Simulation summary

HSE06 predicts that Hf2OS3 [P2_1/m, monoclinic] (carriers: electrons) (remark: or more) has a maximum eigenvalue of the electron effective mass tensor at the HSE06 level of 50 m₀.